Mn₃Pd₅ [P4/mmm, #123] by r2SCAN → mean net atomic charge of Mn from Bader analysis 0.83 e, mean net atomic charge of Pd from Bader analysis -0.50 e
Tl₃LaSb₂Te₆ [C2/m, #12] by r2SCAN+rVV10 → mean net atomic charge of Tl from Bader analysis 0.45 e, mean net atomic charge of La from Bader analysis 1.71 e, mean net atomic charge of Sb from Bader analysis 0.68 e, mean net atomic charge of Te from Bader analysis -0.74 e